DFT results

lanthanum chromium molybdenum oxide (La2CrMoO8) (C2) by PBEsol0 → net moment 0.17 μB/atom
Cs2KRbAu4Se4 (Imm2) by r²SCAN+D3(BJ) → hole mass (harmonic mean over directions) 0.868 m_e